DFT (PBEsol) run on MoSb2 in Pnnm, on the lattice of CrSb2 finished: average nearest-neighbor distance ⟨dNN⟩ = 2.645 Å, mean Mo-site bond distance (CN = 6) = 2.651 Å
HSE06+D3 run on La₂SnBr₂ in R3̄m, fixed La₂SnI₂ cell finished: average nearest-neighbor distance ⟨dNN⟩ = 3.158 Å, mean Br-site bond distance (CN = 3) = 3.141 Å
DFT (r2SCAN) run on ordered Hg₀.₄Zn₀.₆Te in I4̄m2, (001)-plane biaxial strain: +3%, cell clamped out of plane finished: average nearest-neighbor distance ⟨dNN⟩ = 2.765 Å, shortest center-to-vertex distance in the Te coordination polyhedron = 2.716 Å, longest Te–neighbour distance in the first coordination sphere = 2.877 Å
DFT (r2SCAN) run on ordered GeS₁.₅Te₀.₅, free-standing 2D crystal, in-plane strain: +0.8%, biaxial finished: average nearest-neighbor distance ⟨dNN⟩ = 2.469 Å, thickness t measured between outermost atomic centres = 3.781 Å, shortest center-to-vertex distance in the Te coordination polyhedron = 2.756 Å, longest Te–neighbour distance in the first coordination sphere = 2.828 Å
DFT (r2SCAN) run on MgNi₅Sn in P4/mmm, fixed MgPd₅Sn cell finished: average nearest-neighbor distance ⟨dNN⟩ = 2.684 Å, mean first-shell distance ⟨R⟩ for the Ni site = 2.746 Å
DFT (r2SCAN) run on Ti₃ZrC₃ in Cmcm, fixed Ti₃VC₃ cell finished: average nearest-neighbor distance ⟨dNN⟩ = 2.028 Å, mean Zr-site bond distance (CN = 3) = 2.137 Å
DFT (PBEsol) run on Co₃NiAl₆ in Amm2, fixed Ru₃NiAl₆ cell finished: average nearest-neighbor distance ⟨dNN⟩ = 2.503 Å, mean Co-site bond distance (CN = 14) = 2.746 Å
HSE06+D3 run on ZrSn₃Se₈ in P3̄m1, [112̄0]–[0001] shear strain: +1.12% finished: average nearest-neighbor distance ⟨dNN⟩ = 2.697 Å, shortest center-to-vertex distance in the Sn coordination polyhedron = 2.684 Å, longest Sn–neighbour distance in the first coordination sphere = 2.712 Å
DFT (r2SCAN) run on Ag₄CuIn₃ in P3m1, (112̄0)-plane biaxial strain: +1.6%, cell clamped out of plane finished: average nearest-neighbor distance ⟨dNN⟩ = 2.871 Å, shortest center-to-vertex distance in the Cu coordination polyhedron = 2.690 Å, longest Cu–neighbour distance in the first coordination sphere = 2.757 Å
DFT (PBEsol) run on Nb₂CrMn₃Ni₆ in C2/m, fixed Nb₂CrMn₃Ru₆ cell finished: average nearest-neighbor distance ⟨dNN⟩ = 2.557 Å, mean first-shell distance ⟨R⟩ for the Ni site = 2.769 Å
DFT (r2SCAN) run on Sc₅C in R3̄m, [112̄0]–[11̄00] shear strain: +4.5% finished: average nearest-neighbor distance ⟨dNN⟩ = 2.754 Å, shortest center-to-vertex distance in the C coordination polyhedron = 2.255 Å, longest C–neighbour distance in the first coordination sphere = 2.303 Å
DFT (r2SCAN) run on Lu₂CN₂O₂ in P6₃/mmc, fixed In₂CN₂O₂ cell finished: average nearest-neighbor distance ⟨dNN⟩ = 1.738 Å, mean Lu-site bond distance (CN = 3) = 2.122 Å